Simulation summary

Calculations on LaTmO3 [Pnma] with r2SCAN meta-GGA (remark: without LO-TO splitting) yield a highest zone-center phonon of 636 cm⁻¹.

With HSE06 hybrid DFT, we obtain for Rb2LiYF6 [Fm-3m, #225] (remark: without LO-TO splitting) a highest zone-center phonon of 481 cm⁻¹.

With r2SCAN meta-GGA, we obtain for CsScV2O7 [R3m, #160] (remark: without LO-TO splitting) a highest zone-center phonon of 982 cm⁻¹.

Calculations on CsSbO(OH)4 [I222, #23] with HSE06 hybrid DFT (remark: without LO-TO splitting) yield a highest zone-center phonon of 3556 cm⁻¹.

Calculations on Na3VO4 [Pmn21, #31] with r2SCAN+rVV10 (remark: without LO-TO splitting) yield a highest zone-center phonon of 848 cm⁻¹.

With r2SCAN meta-GGA, we obtain for cubic CsClO4 (remark: without LO-TO splitting) a highest zone-center phonon of 1100 cm⁻¹.

Calculations on SnRe2O9 [C2/c, #15] with r2SCAN meta-GGA (remark: without LO-TO splitting) yield a highest zone-center phonon of 1056 cm⁻¹.

With r2SCAN+rVV10, we obtain for TlAgTe [Pnma, #62] (remark: without LO-TO splitting) a highest zone-center phonon of 137 cm⁻¹.